compound, symmetry, system, functional, remark, result
cubic Sr8RuIr3, Pm-3m, "+2% uniaxial strain along [111], other dimensions held", LDA, "doubtful: the average over energy may be far from the value at the Fermi level itself, and can even change the other way", average DOS within approximately ±0.4 eV of the Fermi level 0.688 states/eV per atom
rhombohedral ordered In0.5Al0.5P0.25As0.75, R3m, -, r2SCAN+D3(BJ), -, calculated electronic band gap 1.1 eV